First-principles data

VPt2SSe5 (Cm), freestanding sheet, 2 layers
functional: DFT-r2SCAN
largest atomic spin magnetic moment: 1.259 μ_B

TlAlI4 (P21/c), Te substituting for I (Te_I) (site 1 of 4), 1 in 16
functional: TASK
remark: doubtful: the moment doesn't fit the electron count, so bands are partly filled on this k-mesh
largest atomic spin magnetic moment: 0.463 μ_B

Fe2CoNi (R3m), (11-20) surface, 6.2 Å film
functional: DFT-r2SCAN
largest atomic spin magnetic moment: 3.204 μ_B

TaRu3Co2Al4 (Amm2)
functional: DFT-HSE06
remark: doubtful
largest atomic spin magnetic moment: 1.042 μ_B

PuI3 (Cmcm), freestanding sheet, 2 layers
functional: rVV10
largest atomic spin magnetic moment: 4.974 μ_B

In2VO5 (Cmcm), (001) facet, 10.3 Å film
functional: r²SCAN+D3(BJ)-ATM
largest atomic spin magnetic moment: 0.783 μ_B

YNiF5 (C2/c), (110) facet, 10.1 Å film
functional: r²SCAN+rVV10
remark: not the ground state
largest atomic spin magnetic moment: 1.745 μ_B

FrMnO6At (P312)
functional: DFT-PBEsol
remark: not the ground state; doubtful: the moment doesn't fit the electron count, so bands are partly filled on this k-mesh
largest atomic spin magnetic moment: 2.230 μ_B